Simulation summary

## NbTa$_8$ in I4/mmm, neutral oxygen interstitial, 27-atom cell
mBEEF results
density of states within about 0.4 eV of the Fermi energy: 1.121 states/eV per atom

## Al$_4$FeY$_2$Ge$_2$ in I4/mmm
r2SCAN+SOC results
density of states within about 0.4 eV of the Fermi energy: 0.377 states/eV per atom

## AuTaHf$_2$ in P4/mmm, neutral tantalum-on-hafnium antisite, 32-atom cell
r2SCAN+rVV10+SOC results
density of states within about 0.4 eV of the Fermi energy: 0.828 states/eV per atom

## Cu$_3$SbSe$_4$ in P$\bar{4}$3m, tin substituting for antimony, 1 in 4
r2SCAN+SOC results
density of states within about 0.4 eV of the Fermi energy: 0.427 states/eV per atom

## Al$_2$Rh$_4$FeMg in P4/mmm, silicon substituting for aluminum (site 1 of 2), 1 in 8
GGA-PBEsol results
density of states within about 0.4 eV of the Fermi energy: 0.392 states/eV per atom
spin polarization near the Fermi level: -41.77 %
total spin moment per cell: 17.47 μ_B
maximum atom-resolved spin moment: 3.200 μ_B

## Nb$_3$CN$_2$ in Cmc2$_1$
GGA-PBEsol results
density of states within about 0.4 eV of the Fermi energy: 0.343 states/eV per atom

## Rh$_3$Ru$_4$ in P6$_3$/m
HSE12s results
density of states within about 0.4 eV of the Fermi energy: 0.827 states/eV per atom

## MoBaF$_6$ in R$\bar{3}$
vdW-DF results
density of states within about 0.4 eV of the Fermi energy: 0.521 states/eV per atom
spin polarization near the Fermi level: 100 %
maximum atom-resolved spin moment: 1.636 μ_B

## AgNi$_2$Sc in P4/mmm, hafnium substituting for scandium, 1 in 8
r²SCAN results
density of states within about 0.4 eV of the Fermi energy: 0.491 states/eV per atom

## ZnPd$_5$Se in P4/mmm, silver substituting for palladium (12-fold site), 1 in 20
BEEF-vdW results
density of states within about 0.4 eV of the Fermi energy: 0.318 states/eV per atom

## Ti4GeC2Bi in P-6m2
HSE results
density of states within about 0.4 eV of the Fermi energy: 0.475 states/eV per atom

## Pd$_3$AgPt$_8$Ge$_4$ in Cm
HSE results
density of states within about 0.4 eV of the Fermi energy: 0.243 states/eV per atom
Pt$_2$PdGe–Pt$_2$AgGe mixing energy (C2/m endmembers as reference): 1.390 meV/atom